First-principles data

compound & symmetry & theory & remark & E_mix (ref. MgBe2Se3 and MgBe2S3, both Cc) [meV atom⁻¹] \\
\hline
MgBe2SeS2 & Cc, monoclinic & HSE06 & doubtful: it includes the strain energy of another functional's geometry & 3.560 \\